SevenNet-l3i5 (machine-learned potential) run on NbPd8 in I4/mmm finished: isotropic shear modulus μ (Hill approximation) = 53.45 GPa, Young's modulus (Voigt–Reuss–Hill average) = 146.4 GPa, C11 = 267.0 GPa, C12 = 118.8 GPa, C13 = 167.6 GPa, C33 = 242.7 GPa
PBEsol run on MgS in #216 finished: isotropic shear modulus μ (Hill approximation) = 18.22 GPa, Young's modulus (Voigt–Reuss–Hill average) = 49.53 GPa, C11 = 71.24 GPa, C12 = 52.07 GPa, C44 = 27.99 GPa, ν_H = 0.359
PET-OMat-S (machine-learned potential) run on Ge5Se6 in C2/m finished: isotropic shear modulus μ (Hill approximation) = 21.89 GPa, Young's modulus (Voigt–Reuss–Hill average) = 54.88 GPa, ν_H = 0.253
PBEsol run on Ru2Ba3O7 in #139 (remark: doubtful) finished: isotropic shear modulus μ (Hill approximation) = 49.32 GPa, Young's modulus (Voigt–Reuss–Hill average) = 130.1 GPa, C11 = 165.3 GPa, C12 = 61.26 GPa, C13 = 118.1 GPa, C33 = 208.2 GPa